Simulation summary

Sn2GeSiO8 in P-1 / HSE03 (remark: doubtful: it includes the strain energy of another functional's geometry) / mixing energy relative to Ge$_3$SiO$_8$ and Sn$_3$SiO$_8$ in the C2/m structure: 14.65 meV/atom